Relaxed structures from a DFT study of Ni on Ga's site at the perfect screw dislocation in GaP (F-43m)

They can include metastable forms and reference structures, such as a clean host or a free molecule. Learned potentials proposed many of the starting structures, and made any amorphous part.

The defect in the dipole's cell (Ga287NiP288, charge -2, net moment 1 μB), relaxed in r2SCAN:
576
Lattice="20.4179 -18.8984 1.9269 19.8643 18.8984 -1.9277 0 0 15.4207" pbc="T T T"
Ga 28.945 9.828 -0.941
P 13.31 8.988 -0.709
P 26.705 9.092 -0.734
Ga 13.307 6.631 -0.641
Ga 15.535 9.792 -0.568
Ga 24.453 13.03 -0.577
P 17.798 5.888 -0.478
P 24.483 5.942 -0.545
Ga 20.023 6.693 -0.464
P 20.01 9.056 -0.507
Ga 22.237 9.861 -0.548
P 15.532 12.15 -0.534
P 22.226 12.226 -0.49
Ga 17.751 12.959 -0.453
Ga 17.829 3.529 -0.336
P 17.731 15.317 -0.312
Ga 19.94 16.137 -0.286
P 13.64 -0.485 0.048
Ga 15.792 0.366 -0.037
Ga 39.148 0.385 0.023
P 19.871 18.492 -0.031
P 26.834 -0.268 0.052
Ga 5.564 0.462 0.097
Ni 28.859 0.541 0.056
P 24.726 -3.487 0.381
Ga 13.575 -2.843 0.37
P 5.475 2.809 0.37
Ga 34.56 3.459 0.401
Ga 26.954 -2.603 0.48
P 32.353 2.626 0.548
Ga 7.699 3.563 0.609
Ga 11.348 -6.056 0.742
P 11.393 -3.735 0.662
P 7.7 5.933 0.712
P 29.22 -6.663 0.817
Ga 30.071 6.658 0.855
P 30.079 9.031 0.936
Ga 9.932 6.682 1.031
P 9.938 9.047 0.953
P 9.088 -6.705 1.069
P 27.829 5.945 1.138
Ga 31.438 -5.878 1.155
P 31.409 -3.499 1.245
Ga 27.852 3.578 1.162
Ga 12.178 9.798 1.17
Ga 25.594 9.874 1.234
P 12.238 2.682 1.299
P 14.439 5.859 1.331
P 25.591 12.245 1.305
Ga 6.767 -2.664 1.45
Ga 16.667 6.658 1.427
Ga 23.372 6.721 1.392
P 16.658 9.019 1.376
P 23.361 9.086 1.364
Ga 18.883 9.824 1.422
Ga 14.4 12.943 1.377
P 4.556 -3.501 1.517
Ga 33.648 -2.798 1.526
P 10.302 -0.552 1.504
P 25.619 2.789 1.518
Ga 14.455 3.497 1.475
P 21.144 5.916 1.471
P 18.871 12.185 1.469
Ga 21.092 12.993 1.462
P 18.949 2.741 1.628
Ga 21.17 3.552 1.611
P 21.06 15.353 1.613
P 33.503 -0.453 1.828
Ga 12.44 0.356 1.848
P 23.386 -0.381 1.931
Ga 2.195 0.422 1.925
Ga 19.031 0.386 1.906
Ga 25.574 0.411 1.854
Ga 35.741 0.353 1.924
P 16.822 -0.434 1.955
P 6.687 -0.323 2.004
P 19.222 -16.156 2.2
Ga 21.434 -15.336 2.216
P 21.335 -3.547 2.206
Ga 16.886 -2.792 2.193
Ga 23.554 -2.723 2.242
P 14.671 -3.607 2.317
P 35.716 2.704 2.284
Ga 4.359 3.59 2.31
P 21.414 -12.976 2.35
Ga 16.926 -12.255 2.392
Ga 23.635 -12.166 2.424
P 16.928 -9.889 2.444
Ga 19.151 -9.078 2.397
P 19.144 -6.717 2.351
Ga 14.679 -5.968 2.444
Ga 21.367 -5.903 2.355
P 14.704 -13.064 2.485
P 23.636 -9.804 2.453
P 25.867 -6.63 2.511
P 28.13 -3.471 2.523
Ga 10.196 -2.803 2.5
Ga 28.905 0.424 2.543
Ga 12.451 -9.12 2.65
Ga 25.861 -8.988 2.582
P 8.825 2.889 2.623
Ga 31.186 3.45 2.599
P 12.457 -6.76 2.666
Ga 28.106 -5.831 2.689
P 31.212 5.838 2.714
Ga 8.744 0.568 2.896
Ga 28.95 9.838 2.912
P 28.955 2.779 3.046
P 11.079 5.876 3.026
P 32.597 -6.747 3.081
Ga 7.964 -5.868 3.057
Ga 11.078 3.505 3.123
Ga 26.727 6.701 3.116
P 13.299 9.022 3.148
P 26.716 9.075 3.128
P 7.987 -3.488 3.218
Ga 30.328 -2.722 3.227
Ga 13.308 6.656 3.217
P 24.488 5.944 3.313
P 20.007 9.049 3.347
Ga 15.53 9.803 3.286
Ga 22.234 9.855 3.307
P 15.521 12.163 3.319
Ga 24.45 13.022 3.272
P 34.807 -3.6 3.432
Ga 24.515 3.579 3.432
P 17.791 5.877 3.377
Ga 20.018 6.686 3.389
P 22.224 12.218 3.363
Ga 17.743 12.967 3.403
Ga 3.407 -2.725 3.502
P 15.589 2.703 3.461
Ga 17.815 3.515 3.521
P 17.716 15.327 3.544
Ga 37.016 -2.789 3.554
P 22.29 2.775 3.557
Ga 19.928 16.143 3.573
P 3.267 -0.377 3.832
P 36.955 -0.433 3.79
P 26.845 -0.319 3.754
Ga 15.631 0.356 3.823
Ga 22.337 0.417 3.837
Ga 39.157 0.386 3.843
P 19.846 18.499 3.833
P 13.382 -0.459 3.922
P 20.141 -0.406 3.86
Ga 32.505 0.316 3.903
Ga 5.446 0.429 3.917
P 22.564 -16.121 4.121
P 18.007 -3.582 4.133
Ga 20.222 -2.761 4.107
Ga 18.072 -15.386 4.156
P 24.695 -3.5 4.23
Ga 13.523 -2.811 4.224
P 30.346 -0.519 4.215
P 5.487 2.801 4.226
P 18.06 -13.022 4.299
Ga 20.282 -12.208 4.285
P 20.279 -9.846 4.327
P 22.498 -6.673 4.308
Ga 18.027 -5.942 4.273
Ga 26.907 -2.636 4.286
Ga 34.569 3.478 4.275
P 24.759 -12.949 4.357
Ga 15.806 -9.116 4.388
Ga 22.504 -9.033 4.364
P 15.807 -6.753 4.357
Ga 24.726 -5.856 4.395
P 32.359 2.663 4.44
Ga 13.574 -12.286 4.456
Ga 26.983 -12.156 4.529
P 13.585 -9.922 4.528
P 26.985 -9.8 4.533
P 11.277 -3.513 4.498
Ga 7.689 3.678 4.505
Ga 11.298 -5.911 4.59
P 7.684 6.009 4.582
P 29.231 -6.688 4.675
Ga 30.073 6.644 4.701
Ga 29.222 -9.043 4.756
P 30.077 9.021 4.784
P 9.941 9.056 4.812
P 9.08 -6.685 4.93
Ga 9.937 6.695 4.886
Ga 31.49 -6.022 5.005
P 27.848 5.88 5.007
P 31.525 -3.71 5.072
Ga 27.87 3.484 5.071
Ga 12.179 9.802 5.058
Ga 25.586 9.873 5.08
P 12.225 2.634 5.184
P 14.433 5.842 5.182
Ga 23.368 6.716 5.247
P 16.656 9.016 5.226
P 23.357 9.081 5.219
P 25.577 12.237 5.161
Ga 14.403 12.936 5.249
Ga 6.786 -2.7 5.278
Ga 14.448 3.472 5.338
P 21.141 5.917 5.325
Ga 16.662 6.651 5.281
Ga 18.883 9.823 5.274
P 18.874 12.186 5.318
Ga 21.097 12.997 5.313
P 4.563 -3.515 5.364
Ga 33.703 -2.834 5.382
P 25.623 2.792 5.37
Ga 8.716 0.525 5.514
P 18.949 2.741 5.48
Ga 21.17 3.555 5.461
P 21.07 15.36 5.46
Ga 25.726 0.438 5.648
P 33.755 -0.482 5.703
Ga 19.014 0.384 5.734
P 6.579 -0.372 5.791
P 16.815 -0.442 5.753
P 23.49 -0.365 5.778
Ga 2.188 0.422 5.809
Ga 35.906 0.355 5.78
Ga 12.353 0.32 5.918
P 19.22 -16.158 6.047
Ga 16.877 -2.796 6.033
Ga 21.432 -15.342 6.065
P 14.664 -3.615 6.14
P 21.346 -3.539 6.069
Ga 23.567 -2.712 6.105
P 35.748 2.701 6.134
Ga 4.356 3.59 6.149
P 21.415 -12.981 6.203
P 19.149 -6.712 6.211
Ga 21.373 -5.898 6.214
Ga 16.929 -12.248 6.251
Ga 23.636 -12.17 6.279
P 16.93 -9.883 6.305
P 23.632 -9.811 6.307
Ga 19.154 -9.074 6.255
Ga 14.676 -5.976 6.284
P 14.707 -13.052 6.351
Ga 25.861 -9.012 6.433
P 25.857 -6.654 6.361
P 28.095 -3.501 6.353
P 8.82 2.765 6.413
Ga 12.447 -9.126 6.471
P 12.449 -6.761 6.462
Ga 28.091 -5.856 6.532
Ga 31.176 3.474 6.495
Ga 10.195 -2.896 6.567
P 30.459 -0.563 6.624
P 31.203 5.854 6.578
Ga 28.946 9.824 6.764
Ga 7.945 -5.882 6.923
Ga 30.351 -2.877 6.902
P 10.289 -0.57 6.909
P 11.065 5.871 6.877
Ga 26.716 6.717 6.945
P 32.595 -6.743 6.995
P 28.96 2.731 7.022
Ga 11.039 3.504 6.952
P 13.31 8.988 7.001
P 26.708 9.08 6.969
P 7.947 -3.516 7.104
Ga 13.307 6.631 7.069
Ga 15.535 9.791 7.142
Ga 24.452 13.03 7.13
P 17.798 5.888 7.233
P 24.488 5.934 7.164
Ga 20.023 6.694 7.245
P 20.01 9.057 7.203
Ga 22.237 9.861 7.161
P 15.533 12.149 7.176
P 22.225 12.226 7.22
P 34.809 -3.608 7.318
Ga 3.421 -2.716 7.35
P 15.615 2.71 7.322
Ga 24.516 3.568 7.303
Ga 17.752 12.959 7.257
Ga 37.016 -2.792 7.425
P 22.287 2.774 7.408
Ga 17.829 3.53 7.376
P 17.733 15.317 7.397
Ga 19.942 16.138 7.423
Ga 32.484 0.294 7.584
P 3.348 -0.365 7.69
P 20.124 -0.401 7.701
P 26.729 -0.37 7.685
P 36.961 -0.439 7.702
Ga 15.791 0.366 7.676
Ga 22.341 0.416 7.659
Ga 39.152 0.386 7.727
P 19.874 18.494 7.676
P 13.639 -0.485 7.76
Ga 5.564 0.462 7.806
P 22.558 -16.119 7.977
Ga 18.09 -15.375 8.01
P 17.993 -3.574 7.986
Ga 20.21 -2.757 7.958
Ga 28.883 0.497 7.997
Ga 20.289 -12.205 8.139
Ga 18.019 -5.936 8.127
P 24.707 -3.509 8.091
Ga 13.575 -2.843 8.08
P 5.475 2.809 8.08
Ga 34.579 3.462 8.117
P 18.069 -13.015 8.153
P 24.761 -12.948 8.215
P 20.283 -9.844 8.181
Ga 15.799 -9.108 8.245
Ga 22.508 -9.034 8.22
P 15.795 -6.743 8.213
P 22.502 -6.675 8.164
Ga 26.939 -2.691 8.184
Ga 13.569 -12.266 8.316
Ga 24.73 -5.864 8.251
P 32.367 2.627 8.276
Ga 7.699 3.562 8.319
Ga 26.98 -12.138 8.413
P 13.569 -9.892 8.384
P 26.986 -9.784 8.403
P 11.393 -3.737 8.372
P 7.7 5.932 8.424
P 29.225 -6.667 8.53
Ga 11.347 -6.058 8.451
Ga 29.228 -9.032 8.616
Ga 30.081 6.671 8.569
P 30.082 9.041 8.647
Ga 9.932 6.681 8.743
P 9.938 9.046 8.667
P 9.088 -6.708 8.777
Ga 31.448 -5.898 8.876
Ga 27.846 3.655 8.93
P 27.828 5.992 8.861
Ga 12.181 9.79 8.884
Ga 25.594 9.874 8.936
P 31.427 -3.517 8.969
P 12.237 2.681 9.009
P 14.439 5.859 9.041
P 25.591 12.246 9.011
Ga 16.667 6.658 9.137
Ga 23.374 6.718 9.1
P 16.658 9.019 9.087
P 23.362 9.084 9.071
Ga 18.883 9.825 9.132
Ga 14.406 12.936 9.091
P 4.555 -3.501 9.225
Ga 33.669 -2.808 9.241
Ga 6.767 -2.664 9.159
P 10.301 -0.552 9.214
P 25.635 2.793 9.233
Ga 14.454 3.497 9.185
P 21.145 5.916 9.18
P 18.871 12.185 9.18
Ga 21.092 12.994 9.172
P 18.953 2.741 9.338
Ga 21.174 3.552 9.322
P 21.06 15.353 9.324
P 33.557 -0.46 9.556
P 23.416 -0.376 9.638
Ga 2.198 0.423 9.633
Ga 12.439 0.356 9.559
Ga 19.036 0.387 9.62
Ga 25.609 0.42 9.569
Ga 35.784 0.355 9.64
P 16.825 -0.433 9.666
P 6.686 -0.323 9.714
P 19.225 -16.155 9.906
Ga 21.436 -15.335 9.924
P 21.339 -3.543 9.917
Ga 16.887 -2.79 9.904
P 14.672 -3.605 10.027
Ga 23.559 -2.722 9.96
P 35.736 2.705 9.995
Ga 4.359 3.591 10.02
P 21.415 -12.975 10.06
Ga 16.93 -12.253 10.103
Ga 23.636 -12.166 10.134
Ga 19.153 -9.076 10.108
P 19.146 -6.714 10.061
Ga 21.37 -5.9 10.067
P 14.708 -13.061 10.197
P 16.93 -9.887 10.155
P 23.637 -9.803 10.163
P 25.869 -6.629 10.224
Ga 14.681 -5.966 10.155
P 28.134 -3.467 10.246
Ga 10.196 -2.803 10.209
Ga 25.863 -8.988 10.294
P 8.824 2.889 10.333
Ga 31.221 3.485 10.331
Ga 12.455 -9.115 10.361
P 12.459 -6.755 10.376
Ga 28.111 -5.837 10.402
P 31.222 5.863 10.431
Ga 8.743 0.567 10.606
Ga 28.903 0.564 10.583
Ga 28.951 9.847 10.624
P 11.079 5.875 10.737
P 32.603 -6.757 10.8
Ga 7.964 -5.868 10.764
P 28.969 2.895 10.824
Ga 11.077 3.504 10.833
Ga 26.715 6.734 10.839
P 26.711 9.098 10.839
P 7.987 -3.488 10.927
Ga 13.309 6.654 10.928
P 13.3 9.018 10.861
Ga 30.354 -2.767 10.96
P 24.488 5.944 11.023
Ga 15.531 9.801 10.998
Ga 22.235 9.855 11.015
P 15.524 12.161 11.033
Ga 24.451 13.022 10.98
P 34.816 -3.607 11.149
P 17.791 5.877 11.087
Ga 20.018 6.687 11.099
P 20.008 9.05 11.057
P 22.225 12.218 11.072
Ga 17.745 12.966 11.115
Ga 3.407 -2.724 11.212
P 15.589 2.703 11.17
Ga 17.816 3.515 11.23
Ga 24.52 3.577 11.157
Ga 37.025 -2.791 11.266
P 22.295 2.775 11.267
P 17.718 15.326 11.259
Ga 19.929 16.143 11.285
P 3.266 -0.377 11.543
P 36.977 -0.435 11.508
P 26.838 -0.303 11.497
Ga 15.631 0.357 11.533
P 13.382 -0.458 11.632
P 20.16 -0.402 11.568
Ga 32.591 0.348 11.614
Ga 5.445 0.43 11.628
Ga 22.363 0.419 11.555
Ga 39.173 0.387 11.556
P 19.849 18.499 11.55
P 22.565 -16.12 11.83
P 18.011 -3.579 11.844
Ga 20.227 -2.757 11.82
Ga 18.087 -15.381 11.865
P 24.704 -3.487 11.946
Ga 13.524 -2.809 11.934
P 5.486 2.801 11.937
P 18.066 -13.017 12.01
Ga 20.287 -12.204 11.996
P 20.282 -9.841 12.037
P 22.503 -6.666 12.018
Ga 18.031 -5.938 11.984
Ga 26.925 -2.641 12.026
P 30.463 -0.546 11.965
Ga 34.593 3.486 11.985
P 24.759 -12.948 12.068
Ga 15.811 -9.11 12.1
Ga 22.508 -9.028 12.075
P 15.811 -6.748 12.067
Ga 24.731 -5.846 12.108
Ga 13.586 -12.274 12.17
Ga 26.983 -12.156 12.24
P 13.59 -9.912 12.239
P 26.985 -9.799 12.245
P 11.278 -3.51 12.208
P 32.389 2.675 12.154
Ga 7.689 3.678 12.215
Ga 11.299 -5.907 12.3
P 7.684 6.008 12.292
P 29.229 -6.683 12.392
Ga 30.075 6.664 12.425
Ga 29.221 -9.041 12.468
P 30.08 9.036 12.497
P 9.941 9.056 12.523
P 9.08 -6.678 12.639
Ga 9.937 6.695 12.596
Ga 31.491 -6.03 12.72
P 27.84 5.937 12.727
P 31.532 -3.718 12.805
Ga 12.179 9.801 12.769
Ga 25.583 9.881 12.797
P 12.225 2.634 12.894
Ga 27.865 3.566 12.855
P 14.434 5.841 12.894
P 16.657 9.015 12.938
P 23.356 9.083 12.928
P 25.576 12.243 12.873
Ga 6.786 -2.7 12.988
Ga 14.448 3.472 13.049
P 21.14 5.917 13.034
Ga 16.663 6.651 12.992
Ga 23.366 6.718 12.958
Ga 18.884 9.823 12.985
P 18.875 12.186 13.03
Ga 14.401 12.938 12.96
Ga 21.098 12.997 13.024
P 4.563 -3.515 13.074
Ga 33.711 -2.829 13.092
P 25.627 2.806 13.094
Ga 8.716 0.525 13.225
P 18.948 2.741 13.187
Ga 21.168 3.556 13.171
P 21.071 15.359 13.172
P 33.779 -0.482 13.425
Ga 19.018 0.384 13.44
P 6.578 -0.372 13.502
P 16.818 -0.44 13.459
P 23.517 -0.354 13.497
Ga 2.19 0.422 13.522
Ga 35.924 0.359 13.494
Ga 25.77 0.459 13.46
Ga 12.352 0.32 13.627
Ga 16.878 -2.795 13.743
P 19.227 -16.156 13.759
Ga 21.437 -15.34 13.776
P 21.354 -3.532 13.78
Ga 23.575 -2.7 13.827
P 35.757 2.703 13.848
P 21.417 -12.978 13.914
P 19.153 -6.707 13.921
Ga 21.378 -5.891 13.926
P 14.665 -3.612 13.85
Ga 4.356 3.59 13.86
Ga 16.936 -12.242 13.962
Ga 23.638 -12.167 13.989
P 16.935 -9.878 14.016
P 23.633 -9.807 14.017
Ga 19.158 -9.069 13.966
Ga 14.679 -5.972 13.995
P 14.716 -13.045 14.064
Ga 25.862 -9.006 14.144
P 25.856 -6.647 14.073
P 28.089 -3.482 14.075
P 8.82 2.765 14.123
Ga 12.451 -9.118 14.183
P 12.452 -6.754 14.172
Ga 28.085 -5.839 14.246
Ga 31.131 3.467 14.196
Ga 10.195 -2.895 14.277
P 30.363 -0.504 14.292
P 31.203 5.852 14.288
Ga 7.945 -5.879 14.634
Ga 30.341 -2.819 14.6
P 10.289 -0.569 14.62
P 11.065 5.871 14.587
P 32.593 -6.745 14.709
P 28.954 2.639 14.68
Ga 11.039 3.504 14.662
Ga 26.71 6.733 14.675
P 7.947 -3.514 14.814
P 34.804 -3.607 15.033
P 15.615 2.709 15.032
Ga 24.504 3.576 15.019
Ga 37.011 -2.791 15.138
Ga 3.421 -2.717 15.061
P 22.279 2.775 15.118
Ga 32.426 0.296 15.253
P 3.349 -0.366 15.403
P 20.121 -0.401 15.407
P 36.957 -0.439 15.423
Ga 22.337 0.415 15.366
P 22.558 -16.119 15.69
Ga 18.096 -15.373 15.723
P 17.992 -3.574 15.695
Ga 20.21 -2.756 15.667
Ga 20.291 -12.202 15.85
Ga 18.02 -5.935 15.837
P 18.073 -13.013 15.864
P 24.761 -12.947 15.926
P 20.287 -9.841 15.892
Ga 22.511 -9.027 15.931
P 15.796 -6.742 15.923
P 22.507 -6.668 15.875
Ga 13.565 -12.265 16.028
Ga 15.799 -9.107 15.956
Ga 24.735 -5.843 15.962
Ga 26.98 -12.137 16.123
P 13.57 -9.89 16.094
P 26.985 -9.783 16.113
Ga 29.227 -9.027 16.324
